Computed values

Within r2SCAN meta-GGA, InTiPt<sub>2</sub> in Pmmn is found to have an electrons per atom (filled shells, In 5p) of 2.5 and a band centre from the Fermi level (filled shells, In 5p) of -4.03 eV.

PbFePuO6 in P-31c was studied in r2SCAN+U, where its electrons per atom (filled shells, Pu 6d) equals 1.6, its band centre from the valence band top (filled shells, Pu 6d) equals -4.19 eV, its electrons per atom (filled shells, Pu 5f) equals 4.7, its band centre from the valence band top (filled shells, Pu 5f) equals -2.51 eV, its electrons per atom (filled shells, O 2p) equals 4.7 and its band centre from the valence band top (filled shells, O 2p) equals -2.90 eV.

Ga<sub>7</sub>Cu<sub>2</sub>Ca<sub>3</sub> in R-3m was studied in r2SCAN meta-GGA, where its electrons per atom (filled shells, Cu 3d) equals 9.7, its band centre from the Fermi level (filled shells, Cu 3d) equals -3.46 eV, its electrons per atom (filled shells, Ga 4s) equals 1.2, its band centre from the Fermi level (filled shells, Ga 4s) equals -6.37 eV, its electrons per atom (filled shells, Ga 4p) equals 2.5 and its band centre from the Fermi level (filled shells, Ga 4p) equals -3.20 eV.

Within r2SCAN meta-GGA, SnRh<sub>4</sub>Mg<sub>2</sub>Ge in P4/mmm is found to have an electrons per atom (filled shells, Ge 4s) of 1.4, a band centre from the Fermi level (filled shells, Ge 4s) of -10.17 eV, an electrons per atom (filled shells, Ge 4p) of 3.0 and a band centre from the Fermi level (filled shells, Ge 4p) of -4.77 eV.

Cr<sub>2</sub>Cu<sub>3</sub>CaSb<sub>2</sub>O<sub>12</sub> in Pn-3 was studied in r2SCAN+U, where its electrons per atom (filled shells, Cu 3d) equals 9.2, its band centre from the valence band top (filled shells, Cu 3d) equals -3.83 eV, its electrons per atom (filled shells, Cr 3d) equals 4.1, its band centre from the valence band top (filled shells, Cr 3d) equals -2.44 eV, its electrons per atom (filled shells, Sb 5s) equals 0.7 and its band centre from the valence band top (filled shells, Sb 5s) equals -9.16 eV.

Within r2SCAN+rVV10, HgRbCsCl<sub>4</sub> in P2<sub>1</sub>/m is found to have an electrons per atom (filled shells, Cs 5p) of 6.0, a band centre from the valence band top (filled shells, Cs 5p) of -6.42 eV, an electrons per atom (filled shells, Rb 4p) of 6.0, a band centre from the valence band top (filled shells, Rb 4p) of -9.00 eV, an electrons per atom (filled shells, Hg 5d) of 10 and a band centre from the valence band top (filled shells, Hg 5d) of -5.34 eV.

KCaAt3 in Cmcm was studied in r2SCAN+rVV10, where its electrons per atom (filled shells, K 3p) equals 6.0, its band centre from the valence band top (filled shells, K 3p) equals -13.17 eV, its electrons per atom (filled shells, At 6p) equals 5.7 and its band centre from the valence band top (filled shells, At 6p) equals -1.25 eV.

Within r2SCAN meta-GGA, Zn<sub>7</sub>Ir<sub>4</sub>La<sub>3</sub> in C2/m is found to have an electrons per atom (filled shells, La 5d) of 2.5, a band centre from the Fermi level (filled shells, La 5d) of -2.90 eV, an electrons per atom (filled shells, La 4f) of 0.2, a band centre from the Fermi level (filled shells, La 4f) of -1.91 eV, an electrons per atom (filled shells, Ir 5d) of 8.4 and a band centre from the Fermi level (filled shells, Ir 5d) of -2.45 eV.